DFT results

When an O atom (bonded to 1 In, 1 Ga and 1 Zn; 3.47 Å from the defect) at an O vacancy holding one H (charge -1; as H on metal; the missing O was bonded to 2 In and 2 Zn; nearest metals In at 2.0 Å, Zn at 2.0 Å, In at 2.5 Å, Zn at 2.8 Å and Ga at 3.6 Å) in amorphous-phase InGaZnO4 is calculated with DFT-r2SCAN (remark: such values missed their lab check; a learned potential made the glass; it may ionize in a larger cell; metals trap two of the electrons, and in HSE06 such forms are almost never as stable as charge +1), the ¹⁷O C_Q is 5.13 MHz and the EFG asymmetry parameter η is 0.16.